Crystal & Case & Functional & Remark & Result \\
\hline
ZrO$_{2}$ in the tetragonal P42/nmc phase with 6.25% cerium substitution on the cation sublattice & clamped to the polar phase's (001) plane at 0% biaxial strain, in its own lowest orientation, one quasi-random Zr30Ce2O64 cell & DFT-LDA & not checked against measurements & shortest cell edge in the pseudocubic setting 5.041 angstrom; length of the middle pseudocubic axis 5.043 angstrom; pseudocubic long-axis length 5.229 angstrom \\
the reaction SiH4* + Cl* → SiH3* + HCl* on Si-terminated Mo3Si(110) & - & RPBE//rev-vdW-DF2 & - & E$_{act}$ vs. separately adsorbed reactants 1.38 eV \\
amorphous SiO$_{2}$ with 4.1 OH/nm² & band of the O-H stretch of hydrogen-bonded OH bonded to Si (the 2nd highest in wavenumber of 3 such; one mode per cell) at the reacting site before the step O-H* + SiMe3Cl → O-SiMe3* + HCl, 1.5 nm² cell & rev-vdW-DF2 & such values missed their lab check in r2SCAN+rVV10; one small patch, and a learned potential made the glass & harm. freq. 3444 cm^-1 \\
cleavage of the InH$_{3}$–AsH$_{3}$ bond in gas-phase InH$_{3}$(AsH$_{3}$) & - & r2SCAN-D4//ωB97X-D3(BJ) & not checked against measurements & bond dissociation energy D_0 0.34 eV \\
the reaction Mo(PhEt)2(g) + 8 N2H4(g) → Mo(s) + 16 HCN(g) + 18 H2(g) & PhEt: ethylbenzene & ωB97M(2) with measured sublimation enthalpies & the same calculation in ωB97M-V missed its lab check & reaction enthalpy ΔH at T = 298 K 12.93 eV \\
CrB-type HfNi & axes a < c < b & RPBE + Boltzmann transport with electron-phonon scattering & the same calculation in r2SCAN missed its lab check on Hall coefficients for a constant mean free path; the phonons aren't converged & low-field ordinary Hall constant at 295 K for a field applied along the a direction (positive if hole-like) -4.96 ×10⁻¹⁰ m³/C; normal Hall coefficient at 295 K (low field along b, negative for n-type conduction) -2.60 ×10⁻¹⁰ m³/C; low-field ordinary R$_{H}$ (295 K, H ∥ c) -2.55 ×10⁻¹⁰ m³/C; orientationally averaged weak-field ordinary Hall coefficient at 295 K -3.37 ×10⁻¹⁰ m³/C; 295 K Hall mobility calculated from directional means (phonon scattering only) 11 cm²/(V s) \\
gas-phase dissociative electron attachment e⁻ + PdCpF → PdF + Cp⁻ & - & B2GP-PLYP-D3(BJ)//ωB97X-D3(BJ) & not checked against measurements; a ground state's spin is unsure & thermochemical threshold at 0 K 0.56 eV \\
gaseous PbS2⁻ & doublet, anion of: lead disulfide & ωB97X-D3(BJ) & - & zero-point energy correction 0.050 eV \\
the gas-phase ion-pair formation e⁻ + In(SiH3)2 → In(SiH3)⁺ + SiH3⁻ + e⁻ & - & PBE0-D3(BJ)//ωB97X-D3(BJ) & not checked against measurements & thermochemical threshold at 0 K 7.08 eV \\
Cl⁻ + SiCl dissociation channel of isolated SiCl$_{2}$⁻ & - & ωB97M-V//ωB97X-D3(BJ) & not checked against measurements & E$_{diss}$ at 0 K 2.03 eV \\
(NH$_{2}$ + H)/Si(100)-(2×1) (one pair per dimer, all NH$_{2}$ on one side of the row) & Cl atom (no bond to the surface; accepting 2 H bonds from N) of reacted Cl2 (split into Cl (on Si) and Cl (with no bond to the surface)), coverage 0.85 per nm² & r2SCAN ΔSCF on r2SCAN+rVV10 geometries & not checked against measurements; other products may be lower & Cl 2p3/2 core-level shift with respect to Cl bound to another Cl in gaseous Cl$_{2}$ -6.99 eV; initial-state component of the Cl 2p3/2 binding-energy shift with respect to Cl bonded to one other Cl in the free Cl$_{2}$ molecule -4.49 eV; Cl 2p3/2 binding-energy shift due to final-state effects (relative to Cl bonded to Cl in Cl$_{2}$ gas) -2.50 eV \\
pristine (0001) facet of α-phase Al$_{2}$O$_{3}$ & F atom (in F5Mo; bonded to Mo, and to Al of the surface; one of 3 alike) of the adsorbed product of the step MoF6 → MoF5* + F*, coverage 0.73 per nm² & r2SCAN ΔSCF on r2SCAN+rVV10 geometries & not checked against measurements; the product may have lower forms; less sure, as electrons probably drifted into a level that the hole pulls down & F 1s core-electron binding energy shift (ΔCEBE) relative to F bound to Mo in an isolated MoF$_{6}$ molecule -2.25 eV; final-state effect on the F 1s core-electron binding energy shift from F bonded to Mo in gaseous MoF$_{6}$ -0.62 eV \\